| crystal | space group | functional | remark | result |
|---|---|---|---|---|
| Zr4V2C3 | P31m | DFT (PBEsol) | doubtful: the cell is unstable against strain in DFT | C11 311.9 GPa; C12 63.42 GPa; C13 58.67 GPa; C33 227.7 GPa; C44 -17.41 GPa |
| KNaRbIrH6 | F-43m | DFT (PBEsol) | doubtful: the cell is unstable against strain in DFT | C11 71.97 GPa; C12 8.26 GPa; C44 -42.17 GPa |
| MoAu2 | Fd-3m | PET-OMat-S (machine-learned potential) | doubtful: the cell is unstable against strain in DFT | C11 223.8 GPa; C12 113.7 GPa; C44 -3347 GPa |
| AgV2Ga4 | I4/mmm | DFT (PBEsol) | doubtful: the cell is unstable against strain in DFT | C11 117.1 GPa; C12 158.0 GPa; C13 81.11 GPa; C33 198.6 GPa; C44 41.61 GPa |